Simulation summary

Formula & Case & Method & Remark & Theoretical change in the band gap on doping (between the host-like band edges) [eV] \\
\hline
heavily beryllium-doped BP (F-43m, 1.3×10²¹ dopant atoms/cm³ on 3.12% of the boron sites) & periodic array of neutral dopants, at the undoped r2SCAN lattice, no spin-orbit coupling & HSE06 on r²SCAN geometries & this method missed its lab check & -0.110 \\